Simulation summary

At the LDA+SOC level, Cu3Au-type Mn3Sb shows a density of states within about 0.2 eV of the Fermi level of 1.482 states/eV per atom, a largest spin moment on one atom of 2.720 μB and a largest orbital moment on one atom, in size of 0.020 μB. At the GAM level, Nb3Mo3Pt2 (space group R32, no. 155) (remark: doubtful) shows a density of states within about 0.4 eV of the Fermi level of 1.145 states/eV per atom.